We ran DFT-LDA on tetragonal NaCa2AsO [P4/mmm, No. 123] and found that its Hill-averaged shear modulus GH is 54.68 GPa, its E_VRH is 130.1 GPa, its C11 is 153.7 GPa, its C12 is 40.76 GPa and its C13 is 22.43 GPa.
We ran PET-MAD-S 1.6 (machine-learned potential) on HfNbP [P-62m] and found that its C44 is 105.0 GPa, its Hill-averaged Poisson ratio is 0.268, its isotropic aggregate VP is 5.388 km s⁻¹, its speed of sound (shear waves, polycrystal) is 3.035 km s⁻¹ and its elastic Debye temperature θD is 393.2 K.
When MgBePb2As4 [I-4] is calculated with SevenNet-l3i5 (machine-learned potential), the formation energy is -0.1 eV/atom.
When orthorhombic La2Ag4ZnIn3 [Amm2, No. 38] is calculated with PET-OMAD-S (machine-learned potential) (remark: without LO-TO splitting), the highest Γ-point phonon frequency is 220 cm⁻¹.
We ran DFT (r2SCAN) on orthorhombic Ca2CuO3 (dicalcium cuprate) [Immm, No. 71] ((100) in-plane biaxial strain of +1%) and found that its frequency of the lowest Γ-point optical mode (negative values denote imaginary frequencies) is 161.8 cm⁻¹.
When Cd3PCl3 [Pm] is calculated with DFT (PBEsol) (remark: without LO-TO splitting), the highest Γ-point phonon frequency is 357 cm⁻¹.
When trigonal AcHgO6I [P312, No. 149] ((0001) in-plane biaxial strain of +3%) is calculated with DFT (r2SCAN), the εzz (z normal to the (0001) plane) is -3.546 %.
When tetragonal Fe7Ga [I4/mmm, No. 139] ((110) in-plane biaxial strain of +1.5%) is calculated with DFT (r2SCAN), the frequency of the lowest Γ-point optical mode (negative values denote imaginary frequencies) is 147.4 cm⁻¹.